Crystal	Symmetry	Case	Functional	Remark	top zone-centre optical mode [cm^-1]
monoclinic Al2Ga2GeO8	C2/m	using the Ga2Al2SiO8 cell parameters	DFT (PBEsol)	without LO-TO splitting	902